Calculated properties

| Compound | Space group | System | Functional | Remark | ΔE_rxn per atom removed (overall reaction) [eV] |
|---|---|---|---|---|---|
| GaF3(01-12) carrying one additional GaF3 formula unit | - | reaction Ga* + 3 F* + 2 HBr(g) → GaFBr2(g) + 2 HF(g) at the added Ga atom (originally bonded to 6 F), 2.01 nm² supercell | RPBE//r2SCAN+rVV10 | r2SCAN+rVV10 missed its lab check on which materials etch | -0.11 |
| (100) surface of LiF | - | reaction Li* + F* + PEt3(g) → Li vacancy + LiF(PEt3)(g) at a top Li atom (originally bonded to 5 F), 1.18 nm² supercell | RPBE//r2SCAN+rVV10 | not checked against measurements | 2.58 |
| bulk ZnF2 | P42/mnm | etch reaction ZnF2(s) + CH3CN(g) → ZnF2(CH3CN)(g) | rev-vdW-DF2//r2SCAN+rVV10 | only r2SCAN+rVV10 has a lab check's verdict | 1.62 |
| amorphous ZrF4 model | - | reaction Zr* + 4 F* + 4 H2(g) → Zr vacancy + ZrH4(g) + 4 HF(g) at a top Zr atom (originally bonded to 6 F), 1.39 nm² supercell | RPBE//r2SCAN+rVV10 | r2SCAN+rVV10 missed its lab check on which materials etch; one site of one small amorphous model | 10.46 |
| α-AlF3(01-12) at its sixfold site | - | reaction Al* + 3 F* + 2 CH4(g) → Al vacancy + AlF(CH3)2(g) + 2 HF(g) at a top Al atom (originally bonded to 6 F), 1.92 nm² cell | HSE06-D3(BJ)//r2SCAN+rVV10 | r2SCAN+rVV10 missed its lab check on which materials etch | 8.84 |
| HfF4(100) carrying one additional HfF4 formula unit | - | reaction Hf* + 4 F* + 2 Ga(NMe2)3(g) → HfF2(NMe2)2(g) + 2 GaF(NMe2)2(g) at the added Hf atom (originally bonded to 6 F), 1.52 nm² supercell | HSE06-D3(BJ)//r2SCAN+rVV10 | r2SCAN+rVV10 missed its lab check on which materials etch | 2.46 |
| F-terminated m-ZrO2(-111) (18.0 F nm⁻²) | - | reaction Zr* + 4 F* + 2 H(Me2amd)(g) → Zr vacancy + ZrF2(Me2amd)2(g) + 2 HF(g) (Me2amd = N,N'-dimethylacetamidinate) at a top Zr atom (originally bonded to 6 F; already out on the surface, 6.4 Å from its lattice site), rebuilt surface structure, A_cell = 1.33 nm² | r2SCAN+rVV10 | this method missed its lab check on which materials etch; the last uptake includes an O atom's return to its site; the surface has many rebuilt forms, and lower ones may exist; the surface is metastable, as it has a lower form | 3.36 |
| SnF4(s) | I4/mmm | etch reaction SnF4(s) + 3 H2(g) → SnH3F(g) + 3 HF(g) | r2SCAN+rVV10 | - | 3.23 |